Calculated properties

- Rh5B4 (space group P63/mmc), at 15 GPa: PBE DOS near EF (about ±0.4 eV) 0.313 states/eV per atom
- Mg2NiCd2Zn (space group F222), +2% uniaxial strain along [100], other dimensions held: r²SCAN DOS near EF (about ±0.4 eV) 0.292 states/eV per atom, strain energy 1.600 meV per atom, uniaxial stress σ (positive in tension) 1.847 GPa
- Cu2SSe (space group P3m1), uniaxially strained by +1.5% along [0001]: PBE DOS near EF (about ±0.4 eV) 0.351 states/eV per atom, strain energy 1.458 meV per atom, uniaxial stress σ (positive in tension) 1.775 GPa
- AgF2, sheet: MS2 DOS near EF (about ±0.4 eV) 0.593 states/eV per atom
- Zr2Nb4C3N3 (space group P3m1), on the lattice of Ta2Nb4C3N3: r²SCAN DOS near EF (about ±0.4 eV) 0.277 states/eV per atom
- As (space group P4/mmm): PBE+D3(BJ) DOS near EF (about ±0.4 eV) 0.355 states/eV per atom, energy relative to the Pm-3m phase -2.48 meV per atom
- PbSi2 (space group P3m1): MS2 DOS near EF (about ±0.4 eV) 0.147 states/eV per atom
- CuO (space group P63/mmc), at 2 GPa: LDA (remark: doubtful) DOS near EF (about ±0.4 eV) 0.945 states/eV per atom
- Si8Ge7C (space group F-43m), +2% isotropic strain within the (001) plane: GFN1-xTB (tight binding) DOS near EF (about ±0.4 eV) 0.180 states/eV per atom, strain energy 6.051 meV per atom, ⟨σ∥⟩ (tension positive) 2.232 GPa
- CsBiRe2O8 (space group P-3m1), -1.5% biaxial strain in the (0001) plane: LDA DOS near EF (about ±0.4 eV) 0.423 states/eV per atom
- Ru4Pt2NiAl7 (space group P4mm), uniaxially strained by -2.4% along [110]: r²SCAN DOS near EF (about ±0.4 eV) 0.418 states/eV per atom, strain energy 7.673 meV per atom, uniaxial stress σ (positive in tension) -7.711 GPa
- VFe2Sn (space group I4/mmm): PBE DOS near EF (about ±0.4 eV) 0.759 states/eV per atom, largest atomic spin magnetic moment 1.455 μ_B
- PtNi3Si4 (space group Cmc21), +1.6% uniaxial strain along [010]: PBEsol DOS near EF (about ±0.4 eV) 0.313 states/eV per atom
- In10GaGe (space group C2): PBE DOS near EF (about ±0.4 eV) 0.464 states/eV per atom
- HfTi5O6 (space group P-6): LAK DOS near EF (about ±0.4 eV) 0.113 states/eV per atom
- Ta5MoC3N3 (space group P3m1): LDA DOS near EF (about ±0.4 eV) 0.346 states/eV per atom
- PbSi5C3Ge3 (space group P3m1): PBEsol DOS near EF (about ±0.4 eV) 0.119 states/eV per atom
- Zr2CN (space group C2/m), -2.4% uniaxial strain along [010]: revPBE DOS near EF (about ±0.4 eV) 0.279 states/eV per atom
- Hf2ZrNbO8 (space group Amm2), under +3% shear between [001] and [010]: PBEsol (remark: doubtful) DOS near EF (about ±0.4 eV) 0.302 states/eV per atom
- SnSi7C4Ge4 (space group P3m1), (0001) plane strained biaxially by +1.6%, remaining dimensions unchanged: GFN1-xTB (tight binding) DOS near EF (about ±0.4 eV) 0.071 states/eV per atom, strain energy 6.375 meV per atom, ⟨σ∥⟩ (tension positive) 3.671 GPa
- TaBiP2O10 (space group Pm): r²SCAN (remark: doubtful) DOS near EF (about ±0.4 eV) 0.346 states/eV per atom
- WSTe (space group Pm), uniaxially strained by -3% along [010]: LDA DOS near EF (about ±0.4 eV) 0.298 states/eV per atom
- Sr2Au3Sb3O8 (space group R32): PBE DOS near EF (about ±0.4 eV) 0.362 states/eV per atom
- HfNbSi2O8 (space group P-4m2): PBE (remark: doubtful) DOS near EF (about ±0.4 eV) 0.229 states/eV per atom
- MnAu (space group C2/m): rSCAN DOS near EF (about ±0.4 eV) 0.487 states/eV per atom, largest atomic spin magnetic moment 3.987 μ_B [experimental value: MnAu (CsCl type, tetragonally distorted at room temperature, P4/mmm): ordered moment = 4.6 μB (for Mn, extrapolated to 0 K)]
- Pt4Se5Te3 (space group P3m1): PBE+D3(BJ) DOS near EF (about ±0.4 eV) 0.330 states/eV per atom
- Pt8GeSi7 (space group Pm), +1.5% isotropic strain within the (100) plane: PBEsol DOS near EF (about ±0.4 eV) 0.262 states/eV per atom, strain energy 5.961 meV per atom, ⟨σ∥⟩ (tension positive) 4.089 GPa
- MgCr4O8 (space group F-43m), spin polarization neglected: LAK (remark: doubtful) DOS near EF (about ±0.4 eV) 0.562 states/eV per atom
- La2Ru6SiGe3 (space group P-6m2), -3.6% biaxial strain in the (0001) plane: PBEsol DOS near EF (about ±0.4 eV) 0.925 states/eV per atom, ⟨σ∥⟩ (tension positive) -10.48 GPa
- Ti2NbN3 (space group C2/m), -3% isotropic strain within the (001) plane: PBEsol DOS near EF (about ±0.4 eV) 0.420 states/eV per atom, strain energy 29.68 meV per atom, ⟨σ∥⟩ (tension positive) -16.70 GPa
- Ti2IrNiSi2 (space group P21/m), -0.75% uniaxial strain along [001]: r²SCAN (remark: doubtful: the average over energy may be far from the value at the Fermi level itself, and can even change the other way) DOS near EF (about ±0.4 eV) 0.617 states/eV per atom
- W6CdSnSe6 (space group P-6): PBE DOS near EF (about ±0.4 eV) 0.324 states/eV per atom